DFT results

crystal	symmetry	case	theory	remark	result	experiment
BaMg2MnSe4	Cmcm, #63	-	PBEsol	doubtful: it relaxed to a cell whose proportions differ from the given one's by over 8%	maximum local spin moment 3.997 Bohr magnetons	-
ordered V3W0.5Mo0.5	Amm2, #38	Mn_Mo center, sublattice concentration 1/4	r2SCAN+rVV10	-	near-Fermi-level density of states (DOS, window half-width ≈ 0.4 eV) 1.198 states/eV per atom	-
AlC2Hf4Se(11-20) surface	P-6m2, #187	5.0 Å thin film	r²SCAN	-	calculated bandgap energy 0.00 eV	-
CuHf3Te2Ti3	P-62m, #189	-	r²SCAN	-	near-Fermi-level density of states (DOS, window half-width ≈ 0.4 eV) 0.645 states/eV per atom; enthalpy of mixing ΔH_mix from the P-62m end members Hf6CuTe2 and Ti6CuTe2 53.74 meV atom⁻¹	-
AuLa3S6	P-1, #2	-	PBEsol	-	Debye temperature ΘD from the average sound velocity 209.6 K	-
Al3Cu2Ti	Pm, #6	-	r²SCAN	-	cell length a 4.229 Å; unit-cell parameter b 2.990 Å; lattice parameter c 6.898 Å	-
LaPt8Sr3	Cm, #8	C_i^0 center, 36-atom supercell, referenced to the pure elements	PBEsol	-	ΔEf 2.00 eV	-
As	P-3m1, #164	two-dimensional (2D) nanosheet, 2 ML	OFR2	-	calculated smallest valence-to-conduction band gap at the same k-point 1.721 eV	bulk As (orthorhombic, Cmce): band gap = 0.3 eV (approximate, electrical gap, conductivity vs temperature)
In5NiPd4(1 1 0) surface	P4/mmm, #123	4.5 Å thin film	r²SCAN	-	surface energy per unit area 0.93 J m-2	-
ordered Sc0.5Ga0.5N	Cm, #8	-	HSE06	-	calculated smallest valence-to-conduction band gap at the same k-point 3.007 eV	-
MgRbSb(1 0 0) surface	P4/nmm, #129	21.8 Å thin film	TM	doubtful: it includes the strain energy of another functional's geometry	surface energy per unit area 0.50 J m-2	-
YFeGe2	R-3m	-	MACE-MPA-0 (machine-learned potential)	not the ground state	ΔHf -0.48 eV/atom	-